Calculated properties

DD-PBE0 on HSE06 geometries run on monoclinic ZrO2 [No. 14], carbon–hafnium complex (C_O–Hf_Zr), charge +1, spin 1/2, on the O site with 3 Zr at a mean 2.09 Å, about C1 symmetry, nucleus: Zr with 7 O at 2.07 to 2.25 Å, 3.06 Å from the atom with the most spin (remark: the isotropic part lacks core polarization) finished: ⁹¹Zr anisotropic hyperfine coupling constant b (A∥ = a + 2b) = -1.09 MHz